Computed values

compound  space group  method  shear modulus [GPa]  modulus of elasticity in tension [GPa]
intermetallic ZrIn₃  I4/mmm  r²SCAN  55  135
FeY₂SbO₇  Imma  r²SCAN  101  256
intermetallic Fe₃Co₄  I4/mmm  r²SCAN  123  306
rutile WO2  P42/mnm  r²SCAN  162  416
strontium magnesium gallium oxide Sr₇Mg₁₆GaO₂₄  Fmm2  r²SCAN  66  167
palladium copper antimonide Pd₁₂Cu₆Sb  R3̄  r²SCAN  44  121
intermetallic SrCu₂Zn₃  Cmcm  r²SCAN  30  78
Ni₃As₂O₈  Cmce  r2SCAN+U  76  196
BeHgSi₂N₄  I4̄  r²SCAN  116  291
intermetallic Ca₂CuGa  P2₁/m  r2SCAN+rVV10  17  46
Lu₂AsTe  R3̄m  r2SCAN+rVV10  52  128
Sr7ZrSi6O21  R-3  r²SCAN  43  111
intermetallic Sc₅Ni₂Bi  I4/mcm  r²SCAN  16  44
barium bismuth oxide Ba₆Bi₃O₂  I4/mmm  r2SCAN+rVV10  14  37
intermetallic Hf₄CdIn₁₀Al  P4mm  r2SCAN+rVV10  53  132
Be₂GeSiAs₄  I4̄  r2SCAN+rVV10  61  147
Tl2BaSe2  R-3m  r2SCAN+rVV10  15  39
TiSi₂O₆  C2  r²SCAN  26  57
copper cadmium aluminum telluride CuCdAlTe₃  C222₁  r2SCAN+rVV10  21  55
WRu7  P-6m2  r²SCAN  198  496
intermetallic TaPd₂  Immm  r²SCAN  78  210
strontium gallium germanide Sr₄Ga₃Ge  Pmm2  r2SCAN+rVV10  23  56
MnWO4  P2/c  r²SCAN  56  149
silver zinc fluoride Ag₃ZnF₆  P2₁/c  r2SCAN+rVV10  14  40